First-principles data

We ran one-shot HSE06 on r2SCAN+rVV10 orbitals and geometries on an unsupported 8-cation-layer Hf0.5Zr0.5O2 (100) slab cleaved from the tetragonal P42/nmc phase (1 NH3 adsorbed on each side of the slab per 37 Å² cell, Hf and Zr on alternating planes, indexed to a 3.6 × 3.6 × 5.2 Å bulk cell) (remark: this method missed its lab check; it may have no barrier to the lower form; sensitive to the arrangement of H; only metastable; the k-mesh can miss a band edge) and found that its ionisation energy (from the bulk band edge, mean of both faces) is 7.04 eV.